First-principles data

Zr2Te3SeCl4 in Cm by rVV10 → formation energy per atom -1.28 eV atom⁻¹
NaAlSi in P-6m2 by DFT-PBEsol → wavenumber of the lowest-lying optical phonon at the Brillouin zone centre (negative if imaginary) 121.6 cm-1
Ca2AuP in R3m by PET-OMAD-S (machine-learned potential) → wavenumber of the lowest-lying optical phonon at the Brillouin zone centre (negative if imaginary) 79.22 cm-1
defect chalcopyrite zinc indium telluride by DFT-PBEsol → theoretical energy band gap 0.87 eV [lab value: band gap = 1.4 eV (indirect, photoconductivity)]
InSH in P-6m2 by DFT (LDA) → density of states N(E) averaged over approximately EF ± 0.2 eV 0.323 states/eV per atom, avg. Fermi velocity vF 5.466 10⁵ m/s
Rb2MnI5Br in I4mm by DFT-PBEsol → theoretical energy band gap 0.00 eV
In4AlPAs4 in Imm2, uniaxial [100] strain of +1% by DFT-HSE06 → unit cell dimension a 4.267 Å, unit-cell parameter b 4.224 Å, lattice parameter c 29.77 Å, density 5.056 g cm⁻³, average distance from each atom to its closest neighbor 2.572 Å, smallest first-neighbour distance of arsenic 2.496 Å
TaNb2Ru2N5 in P3m1 by HISS → theoretical energy band gap 0.00 eV